DFT results

Q: What does r²SCAN+rVV10 give for a Cl atom (in Cl3Si; bonded to Si; one of 2 alike) of reacted SiCl4 (split into Cl3Si (on Ir) and Cl (on Ir)) on adsorbate-free Ir(111) (coverage 0.98 per nm²) (remark: other products may be lower)?
A: The bond length d(Cl-Si) is 2.06 Å and the height relative to the topmost heavy atom of the surface before adsorption is 3.4 Å.

Task: estimate the r2SCAN result for Ir on Ga's site in zinc-blende GaAs (F-43m).
Answer: QTAIM charge of the Ir atom with the defect in the +2 charge state -0.20 e, QTAIM charge of the Ir atom with the defect in the +1 charge state -0.23 e, QTAIM charge of the Ir atom with the defect in the 0 charge state -0.29 e and QTAIM charge of the Ir atom with the defect in the -1 charge state -0.36 e

Q: What does PBEsol (partly with r²SCAN force constants) + T-matrix and Boltzmann transport give for a substitutional carbon impurity at the indium site (C_In) in zinc-blende InAs (F-43m, #216) (charge +1, no free-carrier scattering, 1e20 defects/cm³) (remark: the same calculation in r2SCAN missed its lab check on dopants that give free carriers; the defect's scattering is probably a little low; from a small supercell, whose images affect the defect strongly; the host's gap nearly or wholly closes in this functional)?
A: The mean defect scattering rate of 0.5 THz phonons is 0.12 ns⁻¹, the mean defect scattering rate of 1 THz phonons is 5.8 ns⁻¹, the mean defect scattering rate of 1.5 THz phonons is 67 ns⁻¹ and the mean defect scattering rate of 2 THz phonons is 80 ns⁻¹.

Task: estimate the RPBE//r²SCAN+rVV10 result for the reaction AlCl* + F* + SiCl4(g) → AlCl2* + SiFCl3(g) at a top Al atom (originally bonded to 4 F and 2 O) on amorphous AlOF (in a rebuilt form of the surface, 1.39 nm² cell) (remark: not checked against measurements; a state may be metastable; one site of one small amorphous model).
Answer: reaction energy ΔE for taking up the ligand 0.13 eV

Task: estimate the PBEsol result for O at the coincidence interface of Mo(110) with Ta-terminated WC-type TaN(0001) (one solute atom per 1.05 nm², matched at 15:14 surface cells, rotated by 0.4°, TaN strained by 1.4% and -0.7%) (remark: the same calculation in r2SCAN missed its lab check; an idealized interface, with no sites tried inside the TaN).
Answer: Rice-Wang change in work of separation per solute atom, solute on the Mo fracture surface (negative if embrittling) -1.71 eV

Task: estimate the PBEsol on HSE06 geometries result for a substitutional gallium impurity at the silicon site (Ga_Si) in 4H-SiC (4H polytype, charge 0, spin 1/2, on the hexagonal site of Si, about C1 symmetry, nucleus: Si with 4 C at 1.85 to 1.89 Å, 1.85 Å from the atom with the most spin).
Answer: spin density integrated over the atom's Voronoi cell 0.003 electrons

Task: estimate the r²SCAN+rVV10 result for wurtzite GaN alloyed with Ca and Hf at 16.7% and 16.7% of the cation sites, respectively ((0001) film at 0% biaxial strain, one quasi-random Ga32Ca8Hf8N48 cell, single domain).
Answer: piezoelectric tensor component e33 at fixed internal coordinates -0.79 C m⁻², internal-strain term of e33 2.21 C m⁻² and clamped-ion elastic stiffness C33 357 GPa

Task: estimate the harmonic transition-state theory on rev-vdW-DF2 result for the reaction RhO(cod)* → RhO* + cod* on Rh(111) (cod: 1,5-cyclooctadiene) (remark: this method missed its lab check on barriers; DFT didn't follow the whole path).
Answer: log10 k_fwd (s⁻¹) at 200 °C -5.7, log10 k_fwd (s⁻¹) at 300 °C -2.4, log10 k_fwd (s⁻¹) at 400 °C -0.1 and log10 of the backward rate constant in site⁻¹ s⁻¹ at 300 °C and unit coverages 6.8

Q: What does ωB97M(2) with measured sublimation enthalpies and rev-vdW-DF2's formation energy of the solid give for the reaction Ta(CH3O)5(g) + Si2Cl6(g) → TaSi2(s) + 5 CO(g) + 9/2 H2(g) + 6 HCl(g) (remark: the same calculation in ωB97M-V missed its lab check)?
A: The reaction enthalpy at 298 K is 11.76 eV.

Q: What does r²SCAN-D4//PBE0-D3(BJ) give for the gas-phase reaction InEt3 → InEt2 + Et (remark: not checked against measurements)?
A: The ΔH_diss(298 K) of the bond is 208.2 kJ/mol.

Task: estimate the HSE06-D3(BJ)//r²SCAN+rVV10 result for the etch step (*N)2SiF2 + CF4(g) → (*N)SiF3 + *N(CF3) (CF4 breaking the Si-N back bond; once the site has reacted with 1 HF) on amorphous Si3N4 terminated with 4.3 F atoms and 4.3 NH groups per nm² (at the Si that starts bonded to F at 1.58, F at 1.58, N at 1.72 and N at 1.74 Å, whose 1.72 Å bond breaks, 1.16 nm² cell) (remark: not checked against measurements; its edge-sharing tetrahedra may be unusually reactive; one patch of a glass that a learned potential made; one site of one small amorphous model; the surface is metastable, as it has a lower form).
Answer: ΔE_rxn from isolated reactants to product -0.69 eV

Q: What does r2SCAN give for an O atom (bonded to 2 In and 1 Ga; 2.93 Å from the defect) at interstitial H (charge -1; as a hydroxyl; nearest metals Ga at 2.6 Å, In at 2.6 Å, In at 2.6 Å, In at 2.7 Å and In at 3.2 Å) in amorphous In-Ga mixed oxide with a molar In-to-Ga ratio of 1:1 (remark: not checked against measurements; a learned potential made the glass; it may ionize in a larger cell; metals trap two of the electrons, and in HSE06 such forms are almost never as stable as charge +1; without the cell's charged background, about 0.2 eV higher per unit of positive charge; with the core hole its sign may differ)?
A: The initial-state O 1s core-level binding energy shift relative to the O average in the defect-free film is -0.38 eV and the O 1s binding energy shift in the initial-state approximation, relative to the same atom without the defect is 0.03 eV.

Q: What does LAK ΔSCF on r²SCAN geometries give for a Zn atom (neighbours O at 1.88, 1.95, 2.01 and 2.28 Å; nearest metal Ga at 2.87 Å; 2.53 Å from the defect) at an O vacancy (charge +2; the missing O was bonded to 2 In, 1 Ga and 1 Zn; nearest metals Zn at 2.5 Å, In at 2.8 Å, Ga at 2.8 Å, In at 3.3 Å and In at 3.5 Å) in a-In–Ga–Zn–O with cation ratio In:Ga:Zn = 3:2:1 (remark: not checked against measurements; a learned potential made the glass; includes a lasting rearrangement of the glass; without the cell's charged background, about 0.2 eV higher per unit of positive charge)?
A: The XPS chemical shift ΔEb of the Zn 2p level relative to its mean in the defect-free film is 0.82 eV.

Task: estimate the BEEF-vdW on rev-vdW-DF2 geometries result for an ordered monolayer of the phosphonic acid C12H27O3P (R-PO(OH)2 → RPO3* + H2, R = dodecyl) on bare Cu(111) substrate (remark: this kind of calculation missed its lab check; at one density or more, includes a rearrangement of the surface; at one density or more, without spin, though the layer may be magnetic).
Answer: packing density with the lowest energy per molecule among 3.64, 4.55 and 5.21 4.55 molecules/nm²

Task: estimate the ωB97M-V/SMD//B3LYP-D4 with no outer waters result for the aqueous [Au(OH)3(H2O)] complex (square planar, singlet).
Answer: highest occupied MO energy -10.305 eV, ε_LUMO (orbital may be diffuse) -0.446 eV, solvation energy from a continuum solvent model -114.3 kJ/mol and net dipole moment 6.74 D

Task: estimate the r²SCAN+rVV10//rev-vdW-DF2 result for the reaction Ta((CH3)3CN)(N(CH3)2)(NH3)* → Ta((CH3)3CN)(HN(CH3)2)(NH2)* on N-terminated ε-TaN(10-11) (remark: the same calculation in rev-vdW-DF2 missed its lab check).
Answer: Ea from the adsorbed reactant 1.58 eV